Computed values

Task: estimate the DFT-r2SCAN result for Hf2GaC (R-3m).
Answer: lattice parameter a 3.279 Å, lattice parameter c 20.78 Å, D_calc 11.30 g/cm^3, mean nearest-neighbour distance 2.429 Å and smallest interatomic separation 2.269 Å

Task: estimate the HSE12s result for rock-salt InSe(001) surface (8.7 Å thick layer).
Answer: calculated E_gap 0.00 eV
Experiment gives bulk InSe (γ, R3m) a band gap of 1.25 eV (single crystal, 298 K, PL peak energy, exfoliated multilayer flake about 20 nm thick, photoluminescence).

Q: What does DFT-r2SCAN give for RhNi3Pt (Cm)?
A: The spin polarization around the Fermi energy is -56.81 %, the maximum site-projected spin moment is 0.885 μB and the mixing energy relative to RhNi₄ and RhPt₄ in the I4/m structure is -47.76 meV per atom.

Q: What does r2SCAN+rVV10 give for a neutral Ta vacancy (V_Ta) in Rb₂TaSCl₅ (I4mm) (36-atom supercell, referenced to the pure elements)?
A: The E_form is 7.28 eV.